DFT results

At the LAK on r²SCAN geometries level, an O atom (bonded to 1 In and 2 Ga at 1.85 to 2.19 Å) in a-InGaZnO4 at a low density of 5.53 g/cm³ (defect-free, quenched sample 5) (remark: such values missed their lab check; a learned potential made the glass) shows a nuclear quadrupole coupling constant C_Q of ¹⁷O of 4.80 MHz.